We ran r²SCAN on MnInZrSe3 in Cmcm, #63 (remark: metallic, and in good metals electrons carry most of the heat) and found that its ratio of bulk to shear moduli (K/G) is 1.78, its speed of longitudinal sound waves is 3.17 km/s, its transverse sound velocity is 1.80 km/s, its Debye velocity is 2.00 km/s, its Debye temperature is 206 K and its theoretical minimum κ_L is 0.45 W/m·K.
When Ta2RhIrSn2 in Pm, #6 is calculated with r²SCAN, the ratio of bulk to shear moduli (K/G) is 2.37, the speed of longitudinal sound waves is 4.84 km/s, the transverse sound velocity is 2.51 km/s, the Debye velocity is 2.81 km/s, the Debye temperature is 311 K and the theoretical minimum κ_L is 0.75 W/m·K.